{"formula": "SnCl2", "sg": "C2/m", "xc": "HSE06", "computed band gap [eV]": 2.78, "lab value": "SnCl2 (Pnma): band gap 3.9 eV"}
{"formula": "trigonal InAl₅As₂Sb₄", "sg": "P3m1", "case": "Zn-for-Al substitution (ZnAl) (site 3 of 5), sublattice concentration 1/20", "xc": "r2SCAN", "lattice constant a [Å]": 4.278, "lattice constant c [Å]": 21.19, "mean distance from the doped site to its 4 nearest neighbours [Å]": 2.544, "change in volume per atom [%]": -0.344}
{"formula": "rhombohedral SrAu₃(112̄0)", "sg": "R3̄m", "case": "t_film = 4.7 Å", "xc": "HSE06", "remark": "doubtful: it includes the strain energy of another functional's geometry", "surface energy [J/m²]": 0.67}
{"formula": "2H-YCuO₂", "case": "Au-for-Y substitution (AuY), sublattice concentration 1/8", "xc": "PBEsol", "lattice constant a [Å]": 3.519, "lattice constant c [Å]": 11.31, "mean distance from the doped site to its 6 nearest neighbours [Å]": 2.347, "change in volume per atom [%]": -0.504}